r2SCAN meta-GGA predicts that La3Ag9Au2 (space group Immm) has a lightness in the CIE L*a*b* color space of 82, a color coordinate a* of -1, a b* (CIELAB color) of 11 and a colour coordinate C* (CIELAB) of 11.